First-principles data

monoclinic GeSi2N4 in Cc, No. 9, uniaxial strain ε = +0.8% along [100]
functional: DFT-PBE
lattice constant a: 6.630 Å
lattice constant b: 9.367 Å
lattice constant c: 5.727 Å
density: 4.228 g/cm³
mean distance to the nearest neighbour: 1.764 Å
shortest distance from Si to its first shell of neighbours: 1.730 Å

HfS2, sheet
functional: DFT-PBEsol
lattice constant a: 3.599 Å
mean distance to the nearest neighbour: 2.533 Å
height between the outermost atoms: 2.898 Å